HSE06+D3 gives a two-dimensional (2D) nanosheet of trigonal SnHf2S6 [P-31m, no. 162] (number of layers: 3) an electron effective mass m* of 0.36 m_e.
PET-OMat-S (machine-learned potential) gives a neutral cobalt monovacancy (14-fold site) in tetragonal Al6Ni3Co2Ru [I4mm, no. 107] (24-atom supercell, referenced to the pure elements) a ΔE_f of 1.01 eV.
DFT-r2SCAN predicts that tetragonal SnRh3 [I4/mmm, no. 139] has a density of states within about 0.4 eV of the Fermi energy of 1.042 states/eV per atom.
mBEEF predicts that the neutral boron self-interstitial in orthorhombic WTiB2 [Pmc21, no. 26] (32-atom supercell, referenced to the pure elements) (remark: doubtful: it includes the strain energy of another functional's geometry) has a ΔE_f of 3.89 eV.
rVV10 predicts that As substituting for S in SbSI [C2/m] (1 in 12) has a substitution energy of 1.60 eV.
r2SCAN+rVV10 predicts that a two-dimensional (2D) nanosheet of trigonal MnTe2 [P-3m1, no. 164] (number of layers: 2) has a density of states within about 0.2 eV of the Fermi energy of 0.412 states/eV per atom, a spin polarisation in the vicinity of the Fermi level of 71.30 %, a maximum local spin moment of 3.696 μ_B and an orbital magnetic moment μ_L of the most magnetic species of 0.061 μ_B.
DFT-r2SCAN predicts that a substitutional indium impurity at the hafnium site in monoclinic HfY2O5 [C2/c, no. 15] (substitution level 1/4) (remark: doubtful) has a substitution energy of 8.31 eV.
DFT-r2SCAN gives the neutral aluminum self-interstitial in monoclinic Al3GaIn4N8 [Pm, no. 6] (calculated in a cell of 32 atoms) a largest displacement of a host atom of 2.665 Å.
HSE03 gives the (100) surface of Zr2Co2Au [P4/mbm] (3.4 Å film) an electron work function of 3.91 eV.
DFT (LDA) predicts that a substitutional arsenic impurity at the tellurium site (site 2 of 4) in trigonal VW3S4Te4 [P3m1, no. 156] (substitution level 1/16) (remark: doubtful: it includes the strain energy of another functional's geometry) has a substitution energy of 0.30 eV.
DFT-r2SCAN predicts that neutral oxygen at an interstitial site in orthorhombic Nb3TaZr4N8 [Amm2, no. 38] (calculated in a cell of 32 atoms) has a density of states within about 0.4 eV of the Fermi energy of 0.337 states/eV per atom.
DFT-PBEsol gives monoclinic In4Rh2IrBa [C2/m, no. 12] a density of states within about 0.4 eV of the Fermi energy of 0.548 states/eV per atom.
DFT-PBEsol gives YCo2P2 [P4/nmm] a density of states within about 0.2 eV of the Fermi energy of 0.573 states/eV per atom, a spin polarisation in the vicinity of the Fermi level of 14.76 %, an isotropic shear modulus μ (Hill approximation) of 86.03 GPa, a VRH Young's modulus of 222.3 GPa, an elastic constant C11 of 279.0 GPa and an elastic constant C12 of 96.75 GPa.
DFT-r2SCAN predicts that a neutral Ge vacancy (site 3 of 11) in Ge11Si [Pm] (48-atom cell) has a computed energy separation between the highest filled and lowest empty states of 0.000 eV.
DFT-PBEsol gives a substitutional tungsten impurity at the titanium site in hexagonal Ti2Zr3Sb3 [P63/mcm, no. 193] (substitution level 1/8) a substitution energy of 1.99 eV.
r2SCAN+SOC gives a substitutional calcium impurity at the tin site in cubic SnTa3 [Pm-3n, no. 223] (substitution level 1/8) a substitution energy of 3.81 eV.
r2SCAN+rVV10 gives a substitutional carbon impurity at the phosphorus site (site 1 of 3) in monoclinic Al2Ga6N5P3 [Pm, no. 6] (substitution level 1/6) (remark: doubtful) a computed largest gap near E_F of 0.330 eV.
r2SCAN+rVV10 gives the orthorhombic TaLa2N3O(100) surface [Immm, no. 71] (9.9-Å-thick slab) an EA of 1.95 eV.
DFT-r2SCAN predicts that a substitutional tellurium impurity at the arsenic site (site 2 of 5) in monoclinic Ga2In2BAs5 [Cm, no. 8] (substitution level 1/15) has a cell length a of 13.28 Å, a lattice parameter b of 4.067 Å, a lattice parameter c of 9.862 Å, an average distance from the dopant site to its nearest neighbor of 2.325 Å and a per-atom volume change ΔV/V_0 of 2.321 %.
BEEF-vdW predicts that a substitutional tin impurity at the platinum site in L12 PtFe3 (substitution level 1/8) has a density of states within about 0.4 eV of the Fermi energy of 1.086 states/eV per atom, a spin polarisation in the vicinity of the Fermi level of -42.28 % and a maximum local spin moment of 2.579 μ_B.
DFT (LDA) gives a neutral O vacancy (next to 2 Sn and 2 Zn) in Sn2ZnO3 [Pmmn] (24-atom cell, from the pure elements) (remark: doubtful: it includes the strain energy of another functional's geometry) a ΔE_f of 4.15 eV.
r2SCAN+D3(BJ) gives tetragonal SnZn2SiAs4 [I-42m, no. 121] a cell volume per atom of 22.9 Å³/atom.
PET-OMat-S (machine-learned potential) gives a neutral Ni-on-Cu antisite in Co4NiCu3 [R-3m] (32-atom cell, from the pure elements) a ΔE_f of -0.21 eV.
DFT-PBEsol predicts that neutral oxygen at an interstitial site in monoclinic BaHBr2 [P2/m, no. 10] (32-atom supercell, referenced to the pure elements) has a ΔE_f of -2.83 eV.